Task: estimate the HSE06 hybrid DFT result for Pd3Cu3Co2 (Pmmn, #59) (2:2 superlattice).
Answer: net spin moment 0.61 Bohr magnetons per atom

Task: estimate the LDA+U result for Mo2MnMgO8 (P-1, #2) (2:2 superlattice) (remark: not the ground state).
Answer: net spin moment 0.42 Bohr magnetons per atom

Task: estimate the r2SCAN meta-GGA result for Eu2Li2Te2HF (P21/m) (2 + 2 superlattice).
Answer: net spin moment 1.75 Bohr magnetons per atom

Q: What does r2SCAN meta-GGA give for NiPd4Fe3 (I4/mmm, #139)?
A: The net spin moment is 1.48 Bohr magnetons per atom.

Task: estimate the HLE17 result for SnInMnMo3C2 (P3m1, #156) (1:1 superlattice).
Answer: net spin moment 0.30 Bohr magnetons per atom

Q: What does r2SCAN meta-GGA give for Pt4IrCoMn2 (P4/mmm, #123) (1:1 superlattice) (remark: doubtful: the cell isn't fully relaxed)?
A: The net spin moment is 1.33 Bohr magnetons per atom.

Q: What does DFT (PBEsol) give for Zn2IrRuMg2 (Amm2, #38) (1:1 superlattice)?
A: The net spin moment is 0.08 Bohr magnetons per atom.

Q: What does LDA (VWN) give for NdRbS2 (R-3m, #166)?
A: The net spin moment is 0.75 Bohr magnetons per atom.